First-principles data

## Mg3Pd2In in P4/mmm
GGA-PBEsol results
formation energy: -0.53 eV/atom

## chalcopyrite ZnSnN2 in I-42d
optB88-vdW results
formation energy: -0.06 eV/atom

## thortveitite (scandium disilicate)
MACE-MPA-0 (machine-learned potential) results
formation energy: -3.34 eV/atom

## trigonal ScLiSSe in P3m1
PET-OMat-S (machine-learned potential) results
formation energy: -1.66 eV/atom

## rhombohedral CaZrO3 (calcium zirconate) in R-3c
LDA results
remark: doubtful: it includes the strain energy of another functional's geometry
formation energy: -3.66 eV/atom
experiment: CaZrO3 (Pnma): formation enthalpy = -1765.2 kJ/mol, or -3.6591 eV/atom (298 K)

## hexagonal Al6AuAg3Sr2 in P-6m2
PET-OMAD-S (machine-learned potential) results
formation energy: -0.35 eV/atom

## monoclinic HgZnPd4Ca4 in C2/m
r²SCAN results
formation energy: -0.71 eV/atom

## monoclinic Zn2Hg2Se3Te in C2
GGA-PBEsol results
formation energy: -0.38 eV/atom

## HfNbV2C4 in Cmmm
TM results
formation energy: -0.60 eV/atom

## orthorhombic TiZrSi2 in Pmc2_1
r²SCAN+rVV10 results
formation energy: -0.88 eV/atom

## tetragonal Sr4AsBiO in I4mm
MACE-MPA-0+D3(BJ) (machine-learned potential) results
formation energy: -1.65 eV/atom

## hexagonal CdKP in P6_3/mmc
GAM results
formation energy: -0.15 eV/atom